DFT results

| crystal | space group | theory | crystal density [g cm⁻³] | decomposition energy (negative if stable) [meV/atom] | energy of cohesion [eV atom⁻¹] |
|---|---|---|---|---|---|
| monoclinic AgHgSCl | #11 | DFT (r2SCAN) | 5.88 | 42 | 2.31 |